Crystal; Symmetry; Method; Result
lithium thallium vanadium chloride LiTl3V2Cl9; C2/m, #12; r2SCAN+U; "shortest V–Cl bond length 2.38 angstrom; shortest Li–Cl bond length 2.52 angstrom; shortest Tl–Cl bond length 3.37 angstrom"
cesium potassium molybdenum sulfide CsK2MoS4; Fmm2, #42; r2SCAN+rVV10; "shortest Mo–S bond length 2.22 angstrom; shortest K–S bond length 3.05 angstrom; shortest Cs–S bond length 3.36 angstrom"